We ran PET-OMat-S (machine-learned potential) on rock-salt YBi (space group Fm-3m) and found that its V/N is 31.9 Å^3/atom.
When Ge_Sb (site 1 of 3) in a sheet of BiSb3Se2Te4 (1 in 6) is calculated with PBEsol, the electron work function is 5.08 eV.
We ran PET-MAD-S 1.6 (machine-learned potential) on As substituting for Ge in A15 Nb3Ge (space group Pm-3n) (1 in 8) and found that its substitution energy E_sub is -0.48 eV.
We ran PBE on the (11-20) surface of AgCrTe2 (space group R3m) (6.2 Å film) and found that its avg. NN distance r_NN is 2.693 angstrom, its slab thickness d between the centres of the outermost atoms is 4.538 angstrom and its minimum distance between any two atoms is 2.656 angstrom.
When Ge3Sn3N8 (space group Pm) is calculated with PBEsol, the V/N is 14.4 Å^3/atom.
We ran PBEsol on Bi2O2Se (space group I4/mmm) and found that its theoretical E_g is 0.44 eV.
We ran PBEsol+D3(BJ) on the cadmium zinc chloride CdZnCl4 (space group C2/m) and found that its theoretical E_g is 3.76 eV.
We ran optB88-vdW on a sheet of HfSeTe (space group P3m1) (1 layer) and found that its DOS within ~0.2 eV of E_F is 0.190 states/eV per atom.
We ran PBE on MoReNi4 (space group C2/m) and found that its minimum distance between any two atoms is 2.535 angstrom.
We ran r2SCAN+D3(BJ) on a sheet of InGaS2 (space group P-3m1) (2 layers) and found that its ionization energy is 6.18 eV.
We ran PET-MAD-S 1.6+D3(BJ) (machine-learned potential) on ThTe2I2 (space group C2/m) and found that its heat of formation is -1.36 eV/atom.
When a (1 1 0) slab of aluminum nitride AlN (space group F-43m) (7.7 Å film) is calculated with PET-MAD-S 1.6 (machine-learned potential), the surface energy is 2.50 J/m².
When the scandium indium nitride ScInN2 (space group R-3m) is calculated with PBEsol, the lattice constant a is 3.252 angstrom, the lattice constant c is 15.57 angstrom, the ρ is 6.561 g/cm³, the avg. NN distance r_NN is 2.264 angstrom and the minimum distance between any two atoms is 2.245 angstrom.
We ran r2SCAN+SOC on a sheet of gallium selenide GaSe (under -1% of biaxial strain in its plane) and found that its ionization energy is 6.17 eV.
When a sheet of FeNiS2 is calculated with PBE, the DOS within ~0.4 eV of E_F is 0.793 states/eV per atom, the spin polarization near the Fermi level is 32.63 % and the maximum atom-resolved spin moment is 1.074 μ_B.
When Bi2Sb2Se3S3 (space group Cm) is calculated with PBE+D3(BJ), the lattice constant a is 6.955 angstrom, the b lattice parameter is 4.010 angstrom, the lattice constant c is 18.71 angstrom, the ρ is 6.378 g/cm³, the avg. NN distance r_NN is 2.783 angstrom and the average distance d_avg from S to the 3 nearest atoms is 2.703 angstrom.
We ran PBEsol on a wurtzite SiGe(11-20) slab (3.9 Å film, hydrogen-capped) and found that its ionization energy is 5.52 eV.
We ran revPBE on a (11-20) slab of gallium vanadium carbide GaVC2 (space group P63mc) (6.6 Å film) and found that its theoretical E_g is 0.44 eV.
We ran MACE-MPA-0 (machine-learned potential) on Ge_Zn^0 in MgZnGe2O6 (space group R3) (40-atom cell, from the pure elements) and found that its formation enthalpy is 1.83 eV.
When the (001) surface of MnP-type NiSi (space group Pnma) (11.2 Å film) is calculated with vdW-DF-C09 (remark: doubtful: it includes the strain energy of another functional's geometry), the surface energy is 2.41 J/m².
We ran AM05 on a (11-20) slab of tungsten molybdenum antimonide WMoSb2 (space group P-6m2) (7.1 Å film) (remark: doubtful: it includes the strain energy of another functional's geometry) and found that its surface energy is 1.06 J/m².
We ran WC on a SnGe2SSe2(11-20) slab (space group P3m1) (7.9 Å film) (remark: doubtful: it includes the strain energy of another functional's geometry) and found that its surface energy is 0.29 J/m².
We ran PBE on a neutral Zn vacancy (site 1 of 2) in MgZn4O5 (space group R-3m) (40-atom cell) and found that its average nearest-neighbor outward relaxation at the defect site is 0.118 angstrom and its maximum displacement of a host atom from its unrelaxed position is 0.143 angstrom.
We ran LDA on the (010) surface of alpha-PbF2 (space group Pnma) (3.9 Å film) and found that its theoretical E_g is 4.61 eV. As measured, bulk PbF2 (cubic, Fm-3m) has a band gap of 5.0 eV.